Computed values

| crystal | space group | method | result |
|---|---|---|---|
| IrSrGe | #194 | r²SCAN | nearest neighbours (Ir–Ge) 2.41 Å; nearest neighbours (Sr–Ir) 3.37 Å |
| TaRhPd | Cmcm | r²SCAN | nearest neighbours (Pd–Pd) 2.69 Å; nearest neighbours (Ta–Rh) 2.71 Å |
| La2SbSe5 | #55 | r²SCAN+rVV10 | nearest neighbours (Sb–Se) 2.76 Å; nearest neighbours (La–Se) 3.01 Å |
| Sc2MnRb3Se6 | #12 | r²SCAN+rVV10 | nearest neighbours (Mn–Se) 2.57 Å; nearest neighbours (Sc–Se) 2.68 Å; nearest neighbours (Rb–Se) 3.32 Å |
| In6ZnMg5 | #71 | r²SCAN | nearest neighbours (Mg–In) 3.06 Å; nearest neighbours (Mg–Zn) 3.08 Å |
| Ga2ZnCa5 | #140 | r²SCAN | nearest neighbours (Ga–Ga) 2.54 Å; nearest neighbours (Ca–Ga) 3.15 Å; nearest neighbours (Ca–Zn) 3.36 Å |
| Pd3CuZn2 | P4/mmm | r²SCAN | nearest neighbours (Pd–Zn) 2.59 Å; nearest neighbours (Pd–Cu) 2.60 Å |
| Cu2LaBa2TlO7 | #25 | r²SCAN | nearest neighbours (Cu–O) 1.96 Å; nearest neighbours (Tl–O) 2.11 Å; nearest neighbours (La–O) 2.52 Å; nearest neighbours (Ba–O) 2.62 Å |
| In3Zr5 | #69 | r²SCAN | nearest neighbours (Zr–In) 3.07 Å; nearest neighbours (Zr–Zr) 3.11 Å |
| RhNi6Cr2 | #69 | r²SCAN | nearest neighbours (Ni–Ni) 2.44 Å; nearest neighbours (Cr–Rh) 2.52 Å |
| PbSrI4 | #10 | r²SCAN+rVV10 | nearest neighbours (Pb–I) 3.24 Å; nearest neighbours (Sr–I) 3.27 Å |
| SnNaRbF6 | #163 | r²SCAN | nearest neighbours (Sn–F) 1.98 Å; nearest neighbours (Na–F) 2.30 Å; nearest neighbours (Rb–F) 2.83 Å |
| DySrF5 | #15 | r²SCAN | nearest neighbours (Dy–F) 2.24 Å; nearest neighbours (Sr–F) 2.53 Å |
| KRbAs2P | #69 | r²SCAN+rVV10 | nearest neighbours (As–P) 2.28 Å; nearest neighbours (K–As) 3.43 Å; nearest neighbours (Rb–As) 3.51 Å |
| Zn2FeMn | #99 | r²SCAN | nearest neighbours (Fe–Fe) 2.63 Å; nearest neighbours (Mn–Mn) 2.63 Å; nearest neighbours (Zn–Zn) 2.63 Å |
| KCoMoS3 | P21/m | r²SCAN | nearest neighbours (Co–S) 2.20 Å; nearest neighbours (Mo–S) 2.40 Å; nearest neighbours (K–S) 3.14 Å |